Calculated properties

r2SCAN predicts that O-vacancy defect near the interface of an amorphous Al2O3 film on amorphous InGaZn4O7 (within a-Al2O3, 3.0 Å beyond interface 2, first shell of 3 Al) (remark: one site in one model; one charge is only metastable; the same calculation in HSE06 missed its lab check) has a (+1/0) charge transition level above the VBM of amorphous InGaZn4O7 of 1.70 eV.